Calculated properties

SrPbSe2 (11-20) [R-3m] (6.5 Å thick film) was studied in DFT (r2SCAN), where its ionization potential (IP) equals 3.97 eV.